Computed values

Task: estimate the DFT-r2SCAN result for the Ti2Pt2Pd (100) surface (space group No. 127) (film 14.6 angstroms in thickness).
Answer: mean nearest-neighbor separation 2.617 Å, extent of the slab's atomic coordinates along the surface normal 14.24 Å and min. internuclear distance 2.554 Å

Q: What does WC give for NaAuPbSe2 (space group P2/c)?
A: The computed band gap Eg is 0.7 eV.

Q: What does DFT-HSE06 give for a neutral oxygen monovacancy (V_O) (site 3 of 3) in FeTeO3F (space group No. 14) (simulation box of 48 atoms) (remark: not the ground state; doubtful)?
A: The computed largest eigenvalue gap in the neighborhood of the Fermi level is 1.027 eV.

Task: estimate the PET-OMat-S (machine-learned potential) result for a neutral zinc monovacancy (V_Zn) (site 2 of 3) in Ag6Zn6Sn (space group No. 12) (pure-element reservoirs, 26-atom supercell).
Answer: formation energy E_f 0.5 eV

Task: estimate the DFT-r2SCAN result for the AgCd2GaS4 (100) surface (space group No. 121) (film 11.5 angstroms in thickness).
Answer: IP 6.5 eV

Q: What does DFT-r2SCAN give for a lutetium-for-titanium substitution (Lu_Ti) in 1T-TiSe2 (doped with 25% lutetium)?
A: The average DOS within approximately ±0.4 eV of the Fermi level is 0.267 states/eV per atom.

Task: estimate the DFT-HSE06 result for the (100) surface of HgP2 (space group Pna21) (14.7 Å film).
Answer: E_vac − E_CBM 3.2 eV

Task: estimate the DFT-PBEsol result for hcp Co (space group P63/mmc) (remark: doubtful).
Answer: average Fermi velocity 3.460 10⁵ m/s

Task: estimate the DFT-HSE06 result for a neutral Pd interstitial in K2PdS2 (space group Cmc21) (30-atom cell).
Answer: computed largest eigenvalue gap in the neighborhood of the Fermi level 1.827 eV and computed energy separation between the highest filled and lowest empty states 1.827 eV

Task: estimate the DFT-HSE06 result for the (010) surface of ZrTiSiGe (space group Pm) (9.2 Å film) (remark: doubtful: it includes the strain energy of another functional's geometry).
Answer: γ_surf 1.7 J m-2

Q: What does rVV10 give for ordered GeS0.25Se0.75 (space group No. 11)?
A: The bulk modulus is 29 GPa.

Task: estimate the DFT-PBEsol result for the RhNi4 (110) surface (space group No. 87) (film 4.0 angstroms in thickness).
Answer: mean nearest-neighbor separation 2.385 Å, extent of the slab's atomic coordinates along the surface normal 2.951 Å and min. internuclear distance 2.370 Å